Calculated properties

| Compound | Space group | Case | Theory | Result |
|---|---|---|---|---|
| Cu | Fm-3m | Mn on Cu's site at the 1/2⟨110⟩ 60° dislocation, Burgers vector 1/2⟨110⟩, line along ⟨110⟩, glide plane (111), one defect per 7.6 Å of line | PBEsol | dNN(Mn) in the bulk 2.53 Å; Löwdin atomic charge on Mn (bulk) 0.18 e; m_Hirshfeld(Mn) in the bulk 3.34 μ_B |
| Rh | Fm3̄m | manganese replacing rhodium at the 60-degree (1/2)⟨110⟩ dislocation, Burgers vector 1/2⟨110⟩, line along ⟨110⟩, glide plane (111), one defect per 8.0 Å of line | PBEsol | Mn nearest-neighbour distance at the dislocation core 2.51 Å; Loewdin partial charge of the manganese atom at the dislocation core 0.48 e; Hirshfeld μ(Mn), core site 2.49 μ_B; distance from the dislocation core center to the most stable site 3.1 Å; excess Voronoi volume of the lowest-energy site, evaluated in the undecorated dislocation core -2.5 % |